Rh7Sn (Fm-3m), Ge substituting for Sn, 1 in 4 by r2SCAN+SOC => density of states within about 0.4 eV of the Fermi level 1.034 states/eV per atom
tetragonal Zr2Co2Al (P4/mbm), neutral aluminum-on-zirconium antisite defect (AlZr), 30 atoms per supercell by r2SCAN+rVV10 => density of states within about 0.4 eV of the Fermi level 0.922 states/eV per atom
4Hc-TaSe2 (P63mc), Hf substituting for Ta (site 1 of 2), 1 in 16 by vdW-DF-cx (remark: doubtful: the cells may differ in a second way, such as a distortion that only some of them made, so their differences needn't come from the stated change) => density of states within about 0.4 eV of the Fermi level 0.623 states/eV per atom
rhombohedral Ti2Fe3Ge2 (R3m) by PBEsol => density of states within about 0.4 eV of the Fermi level 0.885 states/eV per atom, spin polarisation near the Fermi level -46.69 %, largest spin moment on one atom 1.091 μB
Cu2ZnAlTe4 (Fmm2) by LDA => density of states within about 0.4 eV of the Fermi level 0.449 states/eV per atom
triclinic Si27PC4 (P1), far configuration by GFN1-xTB (tight binding) (remark: doubtful: the cells may differ in a second way, such as a distortion that only some of them made, so their differences needn't come from the stated change) => density of states within about 0.4 eV of the Fermi level 0.111 states/eV per atom
CuAl3 (I4/mmm) by r2SCAN+SOC => density of states within about 0.4 eV of the Fermi level 0.354 states/eV per atom
monoclinic LaMn4Al8 (C2/m), lead at the aluminum position (PbAl) (10-fold site), substituted fraction x = 1/16 by r2SCAN (remark: not the ground state) => density of states within about 0.4 eV of the Fermi level 0.522 states/eV per atom, spin polarisation near the Fermi level -36.69 %, net spin moment of the cell 23.34 μB, largest spin moment on one atom 3.221 μB
AlB2-type niobium diboride by LDA => density of states within about 0.4 eV of the Fermi level 0.331 states/eV per atom
Nb2F5 (Im-3m), neutral Nb interstitial, 42-atom cell by MS-PBEl (remark: doubtful: the average over energy may be far from the value at the Fermi level itself, and can even change the other way) => density of states within about 0.4 eV of the Fermi level 0.127 states/eV per atom
monoclinic ordered Sn0.2Ge0.8 (Cm), indium at the tin position (InSn) (site 1 of 2), substituted fraction x = 1/6 by PBEsol => density of states within about 0.4 eV of the Fermi level 0.140 states/eV per atom
monoclinic Sc2CuC2 (C2/m) by SG4 => density of states within about 0.4 eV of the Fermi level 0.485 states/eV per atom
trigonal ZrTiSn (P31m), neutral titanium-on-zirconium antisite defect (TiZr), 27 atoms per supercell by AM05 => density of states within about 0.4 eV of the Fermi level 0.834 states/eV per atom
TaNbAgS4, neutral Ta vacancy in a sheet, 28-atom cell by r2SCAN+SOC => density of states within about 0.4 eV of the Fermi level 0.420 states/eV per atom
tetragonal NbW2Mo5 (I4/mmm), neutral niobium-on-tungsten antisite defect (NbW), 32 atoms per supercell by r2SCAN+D3(BJ) => density of states within about 0.4 eV of the Fermi level 0.454 states/eV per atom
tetragonal YNiB4 (I4/mmm), neutral missing nickel atom (VNi), 24 atoms per supercell by r2SCAN => density of states within about 0.4 eV of the Fermi level 0.259 states/eV per atom
Ta2W2S3Se5 (Pm) by rev-vdW-DF2 => density of states within about 0.4 eV of the Fermi level 0.377 states/eV per atom
BaCu3O4 (Cmmm), Rb substituting for Ba, 1 in 4 by PBEsol (remark: doubtful: the moment doesn't fit the electron count, so bands are partly filled on this k-mesh) => density of states within about 0.4 eV of the Fermi level 0.333 states/eV per atom, spin polarisation near the Fermi level 7.75 %, net spin moment of the cell 1.71 μB, largest spin moment on one atom 0.225 μB
La2Pt4SnSi3 (P-4m2) by PBEsol => density of states within about 0.4 eV of the Fermi level 0.521 states/eV per atom
orthorhombic ZrCoZn4 (Pmma) by PBEsol => density of states within about 0.4 eV of the Fermi level 0.503 states/eV per atom, shear modulus (Hill average) 48.58 GPa, Young's modulus (Hill average) 129.1 GPa, Poisson's ratio (Hill average) 0.328
trigonal Ba3ScPb2O9 (P-3m1), cadmium at the lead position (CdPb), substituted fraction x = 1/4 by HISS => density of states within about 0.4 eV of the Fermi level 0.195 states/eV per atom
tetragonal AuInSn (P4_2/mmc), magnesium at the tin position (MgSn), substituted fraction x = 1/8 by optB88-vdW => density of states within about 0.4 eV of the Fermi level 0.365 states/eV per atom
trigonal RuCo7Ni4 (P3m1), palladium at the nickel position (PdNi) (site 4 of 4), 25% Pd doping by PBEsol => density of states within about 0.4 eV of the Fermi level 1.097 states/eV per atom, spin polarisation near the Fermi level -46.54 %, net spin moment of the cell 13.2 μB, largest spin moment on one atom 1.715 μB
tetragonal ZrTiPd (P4/nmm), hafnium at the zirconium position (HfZr), substituted fraction x = 1/8 by TASK => density of states within about 0.4 eV of the Fermi level 0.672 states/eV per atom